| crystal | functional | remark | result |
|---|---|---|---|
| F-43m InAs(110) on R-3m RbDyS2(10-14) | r²SCAN+rVV10 | - | interface separation energy 0.51 J/m2; shortest interatomic distance across the interface 2.65 Å; interface dipole potential step ΔV 1.22 eV |
| P2_1/c LaVO4(001) on R-3m Sb2Te3(0001) | r²SCAN+rVV10 | - | interface separation energy 0.28 J/m2; shortest interatomic distance across the interface 3.01 Å; interface dipole potential step ΔV 0.11 eV |
| Pm-3m LaZn(110) on R3c BaB2O4(11-20) | r²SCAN+rVV10 | this method failed a lab check: work of separation | interface separation energy 0.91 J/m2 |
| Pnma SrRuO3(010) on Pm-3m SrTiO3(100) | r²SCAN+rVV10 | this method failed a lab check: work of separation | interface separation energy 3.17 J/m2 |
| I4/m Ga2Te5(101) on Pnma YScO3(100) | r²SCAN+rVV10 | - | interface separation energy 0.87 J/m2; shortest interatomic distance across the interface 1.86 Å; interface dipole potential step ΔV 0.80 eV |
| P4_2/nmc Nb4O5(100) on Pm-3m HfIr3(110) | r²SCAN+rVV10 | - | interface separation energy 4.81 J/m2; shortest interatomic distance across the interface 2.12 Å; ΔΦ (Nb4O5 relative to HfIr3) -0.87 eV |
| P4/nmm BaHBr(001) on P63mc GaN(10-10) | r²SCAN+rVV10 | - | interface separation energy 0.37 J/m2; shortest interatomic distance across the interface 2.64 Å; interface dipole potential step ΔV -0.34 eV |
| film of In(101) on brookite-type TiO2(001) | r²SCAN+rVV10 | this method failed a lab check: a work of adhesion's change between two substrates | work of interfacial separation per unit area 0.56 J/m2; effective work of adhesion min(W_sep, 2γ_metal) 0.56 J/m2; Young contact angle θY 85 ° |
| P4/nmm LiOH(001) on I4/mmm Ba2ZrS4(001) | r²SCAN+rVV10 | - | interface separation energy 0.52 J/m2; shortest interatomic distance across the interface 2.10 Å; interface dipole potential step ΔV -1.10 eV |
| Immm Nb3B4(001) on F-43m InP(110) | r²SCAN+rVV10 | this method failed a lab check: work of separation | interface separation energy 2.72 J/m2 |
| film of RuAl(110) on Mo-terminated MoB2(0001) | r²SCAN+rVV10 | - | work of interfacial separation per unit area 4.82 J/m2; effective work of adhesion min(W_sep, 2γ_metal) 4.82 J/m2; Young contact angle θY 38 °; interfacial spacing d 2.27 Å |
| R-3m Ti5Al2C3(0001) on P6_3mc PbI2(0001) [4H polytype] | r²SCAN+rVV10 | this method failed a lab check: work of separation | interface separation energy 1.28 J/m2 |
| Fm-3m TaN(100) on P4_2/mnm MgTa2O6(100) | r²SCAN+rVV10 | this method failed a lab check: work of separation | interface separation energy 2.02 J/m2 |
| Fd-3m Ge(110) on P-4m2 Ga2AsP(100) [zincblende (110)] | r²SCAN+rVV10 | - | interface separation work (W_sep) 2.28 J/m2; shortest interatomic distance across the interface 2.36 Å; interfacial dipole shift 0.10 eV |
| I4_1/amd YSi2(001) on P4/nmm SnO(001) | r²SCAN+rVV10 | this method failed a lab check: work of separation | interface separation energy 1.00 J/m2 |
| I4/mcm CoSn2(101) on Pm-3n Nb3Au(110) | r²SCAN+rVV10 | - | interface separation energy 3.28 J/m2; shortest interatomic distance across the interface 2.49 Å; ΔΦ (CoSn2 relative to Nb3Au) 0.27 eV |
| R-3 CrGeTe3(0001) on P-3m1 CaMg2Sb2(0001) | r²SCAN+rVV10 | - | interface separation energy 0.40 J/m2; shortest interatomic distance across the interface 2.95 Å; interface dipole potential step ΔV 0.84 eV |
| P-62m TaN(10-11) on Pm-3m HoMg(100) | r²SCAN+rVV10 | - | interface separation energy 2.96 J/m2; shortest interatomic distance across the interface 2.36 Å; ΔΦ (TaN relative to HoMg) 1.03 eV |
| Pm-3m Cu3Au(111) on C2/m MnPS3(001) | r²SCAN+rVV10 | this method failed a lab check: work of separation | interface separation energy 0.59 J/m2 |
| P6_222 NbSi2(0001) on P6_3/mmc MoTe2(0001) | r²SCAN+rVV10 | this method failed a lab check: work of separation | interface separation energy 0.77 J/m2 |
| R-3m AgScO2(01-12) on Pc Ag2ZnSiS4(010) | r²SCAN+rVV10 | - | interface separation energy 0.86 J/m2; shortest interatomic distance across the interface 1.97 Å; interface dipole potential step ΔV -1.00 eV |
| P6/mmm YSi2(10-10) on Pm-3m ScF3(100) | r²SCAN+rVV10 | this method failed a lab check: work of separation | interface separation energy 0.56 J/m2 |
| Im-3m Cr(110) on P6_3/mmc BaAgSb(11-20) | r²SCAN+rVV10 | this method failed a lab check: work of separation | interface separation energy 2.06 J/m2 |
| Pnma Ni2Si(101) on Pa-3 PdAs2(111) | r²SCAN+rVV10 | - | interface separation energy 2.63 J/m2; shortest interatomic distance across the interface 2.28 Å; ΔΦ (Ni2Si relative to PdAs2) 0.45 eV |